- Mg3ZnO4 (C2/m), (010) surface, 4.5 Å film: RPBE (remark: doubtful: it includes the strain energy of another functional's geometry) surface energy 1.83 J/m2
- VS2 (P4_2/mnm), (100) slab, 8.5 Å film: GGA-PBEsol surface energy 0.57 J/m2
- P2-NaCoO2 (P63/mmc), (11-20) surface, 7.3 Å film: PET-OMat-S (machine-learned potential) surface energy 1.04 J/m2
- rutile-type SiO2, (001) slab, 8.1 Å film: GGA-PBEsol surface energy 2.79 J/m2 [measured: SiO2 (phase not stated): mean surface energy = 0.287 J/m²]